Simulation summary

Crystal; Symmetry; System; Theory; Result; measured
T′-lanthanum copper oxide; #139; +3.6% shear, axes [001] and [110]; PET-OMat-S (machine-learned potential); "energy relative to the unstrained structure 2.262 meV atom⁻¹; stress in shear 1.364 GPa"; -
XeF4; I4/m; at 4 GPa; r2SCAN+D3(BJ); volume 13.5 Å^3/atom; -
Ba4PbSeI2; #10; -; PET-OMat-S+D3(BJ) (machine-learned potential); K0 20 GPa; -
tungstia; #60; -; HSE06; computed min. direct gap 2.840 eV; WO3 (P21/c): smallest direct gap = 3.5 eV (direct optical gap, photoelectrochemical)